Q: What does RPBE on r2SCAN geometries give for the recoil ejection of HfF5 from the surface of amorphous HfO2 after 5.0 per nm² O-to-2 F replacements on the bare surface (whole HfF5 group kicked away from the surface along its normal, ligands shared with neighbours included, 1 Hf-F and 4 F-Hf surface bonds, Hf 1.87 Å below the topmost atom, 1.19 nm² slab cell at 0 K) (remark: not checked against measurements; a learned potential made the glass)?
A: The frozen-fragment dissociation energy for loss of neutral HfF5 is 10.28 eV.

Task: estimate the r2SCAN+rVV10 on r2SCAN geometries result for the recoil ejection of Al from the surface of fluorinated α-Al2O3(0001), with 5.1 terminal F and 5.1 bridging F per nm² (kick along the outward normal to the Al atom, which has 5 Al-O and 1 Al-F bonds to the surface and lies 3.24 Å below the highest atom, 1.37 nm² cell at 0 K) (remark: not checked against measurements).
Answer: rigid dissociation energy for loss of neutral Al (no atoms relaxed) 16.86 eV